Calculated properties

With r²SCAN, we obtain for orthorhombic LaAuO3 in Pbcm a formation energy per atom of -2.09 eV per atom.